Task: estimate the LAK on r2SCAN geometries result for a Ga atom (neighbours O at 1.84, 1.88, 1.91 and 1.93 Å; nearest metal Ga at 2.95 Å; 2.35 Å from the defect) at an O vacancy (charge +2; the missing O was bonded to 1 In and 2 Ga; nearest metals Ga at 2.3 Å, Ga at 2.3 Å, Ga at 2.6 Å, Ga at 2.8 Å and In at 3.1 Å) in a-InGaO (In:Ga = 1:1) (remark: such values missed their lab check; a learned potential made the glass).
Answer: nuclear quadrupole coupling constant C_Q of ⁷¹Ga 25.2 MHz and asymmetry parameter η of the electric field gradient tensor 0.27

Q: What does LAK on r2SCAN geometries give for a Ga atom (bonded to 4 O at 1.80 to 1.87 Å) (the 3rd highest in coupling of 4 such) in non-crystalline In–Ga–Zn oxide with [In]:[Ga]:[Zn] = 1:3:6 (quenched structure 3, no defects) (remark: such values missed their lab check; a learned potential made the glass; the sign means little, as η is near 1)?
A: The nuclear quadrupole coupling constant C_Q of ⁷¹Ga is 12.5 MHz.

Task: estimate the HSE06 on r2SCAN geometries result for a Ga atom (bonded to 5 O; to 6 O without the defect; 2.12 Å from the defect) at an O vacancy (charge +2; the missing O was bonded to 3 Ga and 1 Zn; nearest metals Ga at 2.1 Å, Ga at 2.3 Å, Ga at 2.8 Å, Zn at 2.9 Å and Ga at 3.1 Å) in a-GaZnO (Ga:Zn = 5:1) (remark: such values missed their lab check; a learned potential made the glass; includes a lasting rearrangement of the glass).
Answer: nuclear quadrupole coupling constant C_Q of ⁷¹Ga 21.8 MHz

Task: estimate the HSE06 on r2SCAN geometries result for a Ga atom (bonded to 4 O; 3.89 Å from the defect) at an O vacancy holding one H (charge +1; as H on metal; the missing O was bonded to 3 Ga; nearest metals Ga at 1.9 Å, Ga at 2.2 Å, Ga at 2.3 Å, Ga at 3.3 Å and Ga at 3.7 Å) in a-Ga<sub>2</sub>O<sub>3</sub> (remark: such values missed their lab check; a learned potential made the glass).
Answer: nuclear quadrupole coupling constant C_Q of ⁷¹Ga 25.8 MHz

Q: What does HSE06 on r2SCAN geometries give for a Ga atom (bonded to 4 O; 2.70 Å from the defect) at an O vacancy holding one H (charge +1; as H on metal; the missing O was bonded to 2 Ga and 1 Zn; nearest metals Ga at 1.8 Å, Zn at 2.0 Å, Ga at 2.7 Å, Zn at 3.1 Å and Zn at 3.6 Å) in low-density non-crystalline InGaZnO<sub>4</sub> (mass density 5.24 g/cm³) (remark: such values missed their lab check; a learned potential made the glass)?
A: The nuclear quadrupole coupling constant C_Q of ⁷¹Ga is 32.3 MHz.

Task: estimate the HSE06 on r2SCAN geometries result for a Ga atom (bonded to 4 O; 2.83 Å from the defect) at interstitial H (charge -1; as H on metal; nearest metals Zn at 1.6 Å, Zn at 1.8 Å, Ga at 2.8 Å, Ga at 2.9 Å and Ga at 3.1 Å) in a-GaZnO (Ga:Zn = 1:2) (remark: such values missed their lab check; a learned potential made the glass; usually not the lowest form at this charge).
Answer: nuclear quadrupole coupling constant C_Q of ⁷¹Ga 28.5 MHz

Task: estimate the LAK on r2SCAN geometries result for a Ga atom (bonded to 4 O at 1.83 to 1.88 Å) in amorphous In-Ga-Zn oxide (In:Ga:Zn = 1:1:2) (defect-free, quenched sample 6) (remark: such values missed their lab check; a learned potential made the glass).
Answer: nuclear quadrupole coupling constant C_Q of ⁷¹Ga -10.9 MHz

Task: estimate the HSE06 on r2SCAN geometries result for a Ga atom (bonded to 4 O; 3.31 Å from the defect) at interstitial H (charge -1; as a hydroxyl; nearest metals In at 2.6 Å, In at 2.7 Å, In at 2.8 Å, In at 2.8 Å and Zn at 3.1 Å) in non-crystalline In–Ga–Zn oxide with [In]:[Ga]:[Zn] = 4:2:3 (remark: such values missed their lab check; a learned potential made the glass; it may ionize in a larger cell; metals trap two of the electrons, and in HSE06 such forms are almost never as stable as charge +1; includes a lasting rearrangement of the glass).
Answer: nuclear quadrupole coupling constant C_Q of ⁷¹Ga -25.3 MHz

Q: What does r²SCAN give for a Ga atom (bonded to 4 O; 3.91 Å from the defect) at interstitial H (charge -1; as a hydroxyl; nearest metals Zn at 2.3 Å, Ga at 2.4 Å, Ga at 2.4 Å, In at 2.8 Å and In at 2.9 Å) in non-crystalline In–Ga–Zn oxide with [In]:[Ga]:[Zn] = 2:2:1 (remark: such values missed their lab check; a learned potential made the glass; it may ionize in a larger cell; metals trap two of the electrons, and in HSE06 such forms are almost never as stable as charge +1; the sign means little, as η is near 1)?
A: The nuclear quadrupole coupling constant C_Q of ⁷¹Ga is -8.0 MHz and the asymmetry parameter η of the electric field gradient tensor is 0.94.

Task: estimate the r²SCAN result for a Ga atom (bonded to 5 O; 3.62 Å from the defect) at interstitial H (charge -1; as H on metal; nearest metals Ga at 1.5 Å, Ga at 2.5 Å, In at 2.5 Å, Ga at 3.0 Å and Ga at 3.2 Å) in a-InGaO (In:Ga = 1:5) (remark: such values missed their lab check; a learned potential made the glass; usually not the lowest form at this charge; includes a lasting rearrangement of the glass).
Answer: nuclear quadrupole coupling constant C_Q of ⁷¹Ga 22.4 MHz and asymmetry parameter η of the electric field gradient tensor 0.52

Q: What does r²SCAN give for a Ga atom (bonded to 5 O; 3.93 Å from the defect) at interstitial H (charge +1; as a hydroxyl; nearest metals Ga at 2.5 Å, Ga at 2.6 Å, In at 2.7 Å, Ga at 2.7 Å and In at 2.9 Å) in a-InGaO (In:Ga = 1:2) (remark: such values missed their lab check; a learned potential made the glass; includes a lasting rearrangement of the glass)?
A: The nuclear quadrupole coupling constant C_Q of ⁷¹Ga is 18.7 MHz and the asymmetry parameter η of the electric field gradient tensor is 0.88.

Q: What does HSE06 on r2SCAN geometries give for a Ga atom (bonded to 5 O; 3.26 Å from the defect) at interstitial H (charge +1; as a hydroxyl; nearest metals Zn at 2.4 Å, Ga at 2.5 Å, In at 2.6 Å, In at 2.9 Å and Ga at 3.0 Å) in amorphous In-Ga-Zn oxide (In:Ga:Zn = 3:2:1) (remark: such values missed their lab check; a learned potential made the glass)?
A: The nuclear quadrupole coupling constant C_Q of ⁷¹Ga is -8.8 MHz.